Calculations on Hg on Al's site in wurtzite AlN [P63mc] (charge 0, spin 1/2, about C3v symmetry, nucleus: Al with 4 N at 1.89 to 1.92 Å, 7.17 Å from the atom with the most spin) with HSE (remark: the isotropic part lacks core polarization) yield a ²⁷Al principal hyperfine constant Aii (smallest in magnitude) of 3.12 MHz, an intermediate-magnitude principal value of the ²⁷Al hyperfine tensor of 3.12 MHz and a principal ²⁷Al hyperfine coupling of largest magnitude of 5.93 MHz.

Calculations on a Bi-on-Al substitution in α-aluminum(III) oxide (charge +1, spin 1/2, about C3 symmetry, nucleus: Al with 6 O at 1.82 to 2.00 Å, 3.43 Å from the atom with the most spin, mean of 3 alike) with HSE (remark: the isotropic part lacks core polarization) yield a ²⁷Al principal hyperfine constant Aii (smallest in magnitude) of -3.17 MHz, an intermediate-magnitude principal value of the ²⁷Al hyperfine tensor of -4.40 MHz and a principal ²⁷Al hyperfine coupling of largest magnitude of -4.74 MHz.